compound & space group & theory & result \\
\hline
Mg2SeTe & R3m & DFT (PBEsol) & calculated smallest direct gap 1.660 eV \\
Mg$_6$La$_4$CdAg & No. 42 & hybrid DFT (HSE06) & DOS near E$_F$ (about ±0.4 eV) 0.687 states/eV per atom \\